Simulation summary

Q: What does PBEsol on HSE06 geometries give for the (Ge_Si–C_i) defect complex in Si-I (charge -1, spin 1/2, about Cs symmetry, nucleus: Si with 4 Si at 2.36 to 2.43 Å, 5.72 Å from the atom with the most spin) (remark: the isotropic part lacks core polarization)?
A: The isotropic ²⁹Si hyperfine coupling a is -64.3 MHz and the axial ²⁹Si hyperfine coupling b (A∥ = a + 2b) is -3.20 MHz.

Task: estimate the r2SCAN on HSE06 geometries result for the H_i defect in 4H-SiC (4H polytype, charge 0, spin 1/2, about C3v symmetry, nucleus: Si with 4 C at 1.89 to 1.91 Å and 1 H at 1.94 Å, 1.94 Å from the atom with the most spin, mean of 3 alike) (remark: this charge is never the stable one; the isotropic part lacks core polarization).
Answer: isotropic ²⁹Si hyperfine coupling a -32.6 MHz and axial ²⁹Si hyperfine coupling b (A∥ = a + 2b) 1.04 MHz

Q: What does PBEsol on HSE06 geometries give for the (C_Si–V_N) defect complex in β-Si3N4 [P63/m] (charge -2, spin 1/2, on the N site with 3 Si at a mean 1.74 Å, about C1 symmetry, nucleus: Si with 4 N at 1.72 to 1.73 Å, 2.59 Å from the atom with the most spin) (remark: the isotropic part lacks core polarization)?
A: The isotropic ²⁹Si hyperfine coupling a is -61.2 MHz and the axial ²⁹Si hyperfine coupling b (A∥ = a + 2b) is -3.57 MHz.

Task: estimate the r2SCAN on HSE06 geometries result for the (C_O–Mg_Si) defect complex in low quartz (SiO2) (charge -1, spin 1/2, about C1 symmetry, nucleus: Si with 4 O at 1.60 to 1.63 Å, 2.9 Å from the atom with the most spin) (remark: the isotropic part lacks core polarization).
Answer: isotropic ²⁹Si hyperfine coupling a -14.7 MHz and axial ²⁹Si hyperfine coupling b (A∥ = a + 2b) -2.46 MHz